{"compound": "ScInAl2N4", "space_group": "I-4", "method": "LAK", "electron effective mass [m_e]": 0.32}
{"compound": "Hg3Bi2S2Cl8", "space_group": "C2/m", "method": "PBE+D3(BJ)", "electron effective mass [m_e]": 1.51}
{"compound": "CsGeFI2", "space_group": "Pm", "method": "optB88-vdW", "remark": "doubtful", "electron effective mass [m_e]": 0.22}
{"compound": "ordered GeS0.5Se0.5", "space_group": "Pmn21", "method": "rev-vdW-DF2", "electron effective mass [m_e]": 0.28}
{"compound": "MgZn2O3", "space_group": "P3m1", "system": "12 GPa", "method": "rev-vdW-DF2", "electron effective mass [m_e]": 0.23}
{"compound": "disilicon dinitride oxide", "space_group": "Cmc21", "method": "SCAN", "electron effective mass [m_e]": 0.45}
{"compound": "BaCaFeH6", "space_group": "F-43m", "method": "DFT (PBE)", "electron effective mass [m_e]": 1.38}
{"compound": "lutetium tantalate", "space_group": "P-4m2", "method": "DFT (PBE)", "remark": "doubtful", "electron effective mass [m_e]": 0.68}
{"compound": "MgZnSSe", "space_group": "Pmm2", "system": "ε_[001] = +2%, uniaxial", "method": "GLLB-SC", "electron effective mass [m_e]": 0.22}
{"compound": "BaAl2HfO6", "space_group": "P4/mmm", "method": "DFT (PBEsol)", "electron effective mass [m_e]": 0.53}
{"compound": "Pb2BiTaO6", "space_group": "Pmm2", "method": "DFT (PBE)", "electron effective mass [m_e]": 0.54}
{"compound": "SrPbHfTiO6", "space_group": "Pmmm", "system": "+3% biaxial strain parallel to (001), zero out-of-plane strain", "method": "DFT (PBEsol)", "electron effective mass [m_e]": 0.75}